Calculations on orthorhombic TaTiN2 in Pmn2_1, orthorhombic with PBEsol yield an elastic Debye temperature of 391.6 K.
Calculations on orthorhombic HfV3CN3 in Amm2, orthorhombic with PBEsol yield an elastic Debye temperature of 724.1 K.